formula & symmetry & method & hydrostatic pressure coefficient of the energy gap [meV/GPa] & calculated band gap volume deformation potential [eV] & calculated a$_V$ (lowest direct gap) [eV] & hydrostatic bulk modulus [GPa] \\
\hline
C$_6$H$_6$ClN$_5$ & P2$_1$ & r2SCAN+rVV10 & 31.6 & -0.53 & -0.18 & 16.8 \\